Calculated properties

| compound | case | method | remark | step formation energy per period at chemical potentials midway between the elemental limits [meV] | step energy per unit length at chemical potentials midway between the pure-element limits [meV/Å] | ledge energy per edge period in equilibrium with a pure molybdenum reservoir [meV] | ledge energy per edge period in equilibrium with a pure silicon reservoir [meV] |
|---|---|---|---|---|---|---|---|
| MoSi$_2$ | step along [1-11] on the (110) surface, C11b structure, unreconstructed, one layer high, from the vicinal (3 2 -1) surface with terraces 9.8 Å wide, second lowest-energy edge termination in PBEsol at midway chemical potentials, whose least coordinated atom is Si with 5 neighbours, with 1 more Si atom per period than the crystal and its terraces would have | r²SCAN+rVV10 on rescaled PBEsol geometries | this method missed its lab check | 883 | 195.6 | 1251 | 516 |